Calculated properties

With r²SCAN+rVV10, we obtain for NH4GeH2Cl (P-1, No. 2) a V/N of 11.2 Å3/atom.

With r²SCAN+U, we obtain for CrCs2Cl6 (Fm-3m, No. 225) a V/N of 30.1 Å3/atom.

With Boltzmann equation in PET-MAD (on a structure that the potential relaxed and DFT didn't), we obtain for PtTiSi (F-43m, No. 216) (temperature: 300) a Λ50 at 300 K (phonon BTE, MLIP) of 196.1 nm.

Calculations on AcSeBr (P2_1/c, No. 14) with r²SCAN with independent particles and HSE06's gap, at long wavelengths yield a zero-frequency birefringence at the independent-particle level of 0.090 and a long-wavelength refractive index (IPA) of 2.12.

Calculations on BiTh2 (I4/mcm, No. 140) with r²SCAN yield a density of 11.49 g/cm³, an atomisation energy per atom of 5.18 eV per atom and an electronic DOS g(EF) of 0.689 per eV per atom.

With a learned potential, which relaxed it where DFT didn't, we obtain for YPt4Ge12 (Im-3) a volume of the structure optimised with an ML potential alone of 18.56 Å3/atom, an energy of formation from structural optimisation using only a machine-learning force field of -0.336 eV per atom and a distance to the convex hull for the structure optimised solely with a machine-learnt potential of 60 meV per atom.

With r²SCAN+rVV10, we obtain for In3SeBr3 (Pmc2_1, No. 26) a V/N of 31.3 Å3/atom.

With PBEsol, we obtain for CaZnGa (P63/mmc) a formation enthalpy of -0.42 eV per atom.